According to optB88-vdW, HfRh in P4/mmm (on the lattice of TaRh) has a DOS within ~0.2 eV of EF of 0.889 states/eV per atom and a mean carrier speed at the Fermi energy of 5.856 10⁵ m/s.
At the LDA level, rhombohedral MgBiF6 in R-3m, rhombohedral (at 8 GPa) shows a DOS within ~0.2 eV of EF of 0.311 states/eV per atom.
According to HSE06+D3(BJ), 1T-VS2 (at 6 GPa) has a DOS within ~0.2 eV of EF of 0.471 states/eV per atom and a mean carrier speed at the Fermi energy of 5.824 10⁵ m/s.
According to BLYP, rhombohedral Ir3PtAg in R3m, rhombohedral (at 2.5 GPa) has a DOS within ~0.2 eV of EF of 1.130 states/eV per atom.
According to LDA, tetragonal CuGeBi2 in I-42d, tetragonal has a DOS within ~0.2 eV of EF of 0.461 states/eV per atom.
According to PBEsol, monoclinic ordered Sb3Te0.5Se1.5 in Pm, monoclinic (+3.6% biaxial strain in the (100) plane, other dimensions held) has a DOS within ~0.2 eV of EF of 0.410 states/eV per atom, an E_strain of 19.68 meV per atom and a ⟨σ∥⟩ (tension positive) of 2.848 GPa.
According to PBEsol, RhCu4Al5 in C2/m has a DOS within ~0.2 eV of EF of 0.275 states/eV per atom, an isotropic shear modulus μ (Hill approximation) of 73.41 GPa, a VRH Young's modulus of 186.7 GPa, a ν (Hill average) of 0.271, an aggregate compressional wave velocity VP of 6.292 km s⁻¹ and an isotropic aggregate VS of 3.525 km s⁻¹.
At the BLYP level, Rh3PtCu4 in P2/m (at 4 GPa) shows a DOS within ~0.2 eV of EF of 0.852 states/eV per atom.
At the MS2 level, cubic TaNi3 in Pm-3m, cubic shows a DOS within ~0.2 eV of EF of 1.940 states/eV per atom and a mean carrier speed at the Fermi energy of 1.429 10⁵ m/s.
At the LDA level, rhombohedral Au2AgIn2Sn in R3m, rhombohedral shows a DOS within ~0.2 eV of EF of 0.363 states/eV per atom.
According to r²SCAN+rVV10, monoclinic MoZrVTe6 in Cm, monoclinic has a DOS within ~0.2 eV of EF of 0.424 states/eV per atom.
At the HSE12s level, orthorhombic BaCeGe2 in Cmcm, orthorhombic shows a DOS within ~0.2 eV of EF of 0.433 states/eV per atom, a spin polarization P close to the Fermi level of 37.56 % and a maximum atom-resolved spin moment of 1.067 μ_B.
According to PBEsol, orthorhombic LuCo in Cmcm, orthorhombic (remark: doubtful: the average over energy may be far from the value at the Fermi level itself, and can even change the other way) has a DOS within ~0.2 eV of EF of 0.899 states/eV per atom.
According to LDA, tetragonal ordered Hf0.2Zr0.8N in I4/mmm, tetragonal (+2.4% biaxial strain in the (001) plane, other dimensions held) has a DOS within ~0.2 eV of EF of 0.332 states/eV per atom, an E_strain of 27.82 meV per atom and a ⟨σ∥⟩ (tension positive) of 14.85 GPa.
According to LDA, tetragonal RbMnTe2 in I-4m2, tetragonal has a DOS within ~0.2 eV of EF of 0.508 states/eV per atom, a mean carrier speed at the Fermi energy of 3.458 10⁵ m/s, a spin polarization P close to the Fermi level of 60.03 %, a maximum atom-resolved spin moment of 3.438 μ_B, a spin-orbit-induced magnetic anisotropy energy (positive for an easy axis) of 0.413 meV per atom and a magnetocrystalline anisotropy constant K (K > 0 for an easy axis) of 2.150 MJ/m³.
According to OFR2, rhombohedral PtRu in R-3m, rhombohedral has a DOS within ~0.2 eV of EF of 1.395 states/eV per atom and a mean carrier speed at the Fermi energy of 4.384 10⁵ m/s.
According to HSE12s, tetragonal KHg4Bi3 in P4/mmm, tetragonal (-4.5% biaxial strain in the (001) plane) (remark: doubtful) has a DOS within ~0.2 eV of EF of 0.361 states/eV per atom.
At the r2SCAN level, AsSb in C2/m shows a DOS within ~0.2 eV of EF of 0.085 states/eV per atom, an isotropic shear modulus μ (Hill approximation) of 22.25 GPa, a VRH Young's modulus of 54.93 GPa, a ν (Hill average) of 0.234, an aggregate compressional wave velocity VP of 3.265 km s⁻¹ and an isotropic aggregate VS of 1.923 km s⁻¹.
At the BLYP level, VRh3 in P63/mmc (on the lattice of VCu3) shows a DOS within ~0.2 eV of EF of 0.579 states/eV per atom.
According to PBEsol, tetragonal CaSc2Pt3 in P4/mmm, tetragonal (+3% uniaxial strain along [001]) has a DOS within ~0.2 eV of EF of 0.530 states/eV per atom, an E_strain of 4.452 meV per atom and a uniaxial stress (tension positive) of 2.925 GPa.
At the PBEsol level, cubic YbPt in Pm-3m, cubic shows a DOS within ~0.2 eV of EF of 0.220 states/eV per atom and a mean carrier speed at the Fermi energy of 2.936 10⁵ m/s.
At the rVV10 level, monoclinic PtNb2S4Se2 in C2/m, monoclinic (+1.2% biaxial strain in the (010) plane) shows a DOS within ~0.2 eV of EF of 0.190 states/eV per atom, an E_strain of 2.062 meV per atom and a ⟨σ∥⟩ (tension positive) of 1.269 GPa.
At the PBEsol level, TiAu2 in I4/mmm (-0.75% biaxial strain in the (110) plane) shows a DOS within ~0.2 eV of EF of 0.611 states/eV per atom, a mean carrier speed at the Fermi energy of 2.009 10⁵ m/s, a spin polarization P close to the Fermi level of 31.35 %, a maximum atom-resolved spin moment of 0.195 μ_B and a ⟨σ∥⟩ (tension positive) of -3.043 GPa.
At the optB88-vdW level, orthorhombic AuGe4 in Ccce, orthorhombic (+2.4% biaxial strain in the (010) plane) shows a DOS within ~0.2 eV of EF of 0.398 states/eV per atom.
At the HSE06 level, triclinic Ni4Ge in P-1, triclinic (on the lattice of Pd4Ge) shows a DOS within ~0.2 eV of EF of 0.658 states/eV per atom.
According to WC, HfMoNiGa5 in Pmm2 has a DOS within ~0.2 eV of EF of 0.515 states/eV per atom.
At the r2SCAN level, tetragonal V2Rh in I4/mmm, tetragonal shows a DOS within ~0.2 eV of EF of 1.439 states/eV per atom and a mean carrier speed at the Fermi energy of 2.833 10⁵ m/s.
According to GAM, VGe2 in P6222 (+3.6% biaxial strain in the (11-20) plane, other dimensions held) has a DOS within ~0.2 eV of EF of 0.746 states/eV per atom, an E_strain of 41.76 meV per atom and a ⟨σ∥⟩ (tension positive) of 12.65 GPa.
According to r2SCAN, cubic MgTaCu4 in F-43m, cubic (+1.5% biaxial strain in the (001) plane) has a DOS within ~0.2 eV of EF of 0.637 states/eV per atom, an E_strain of 3.797 meV per atom and a ⟨σ∥⟩ (tension positive) of 3.064 GPa.
At the HSEsol level, tetragonal RuNi2Pt2Pd in P4/mmm, tetragonal (-1% biaxial strain in the (001) plane) shows a DOS within ~0.2 eV of EF of 0.503 states/eV per atom, a spin polarization P close to the Fermi level of -19.64 % and a maximum atom-resolved spin moment of 1.206 μ_B.
According to r2SCAN, tetragonal La2Sb in I4/mmm, tetragonal (+3.6% biaxial strain in the (001) plane, other dimensions held) has a DOS within ~0.2 eV of EF of 1.321 states/eV per atom, an E_strain of 29.77 meV per atom and a ⟨σ∥⟩ (tension positive) of 3.674 GPa.
According to MS2, tetragonal VNi7Ge2 in I4/mmm, tetragonal (at 6 GPa) has a DOS within ~0.2 eV of EF of 0.439 states/eV per atom.